Computed values

At the GGA-PBEsol level, MgHgBe2Te4 (space group P3m1) shows an average electron effective mass of 0.12 m₀. At the GGA-PBEsol level, BTaO4 (space group F-43m, No. 216) shows an average electron effective mass of 0.66 m₀.